Computed values

When ordered CdGe0.5Si0.5As2 (space group I-4) (P = 3 GPa) is calculated with DFT-LDA, the lowest optical phonon at the zone centre (negative if imaginary) is 39.05 cm⁻¹.